Sr2NiCuGe4 (space group Amm2) by r²SCAN => density of electronic states at ε$_{F}$ 0.39 per eV per atom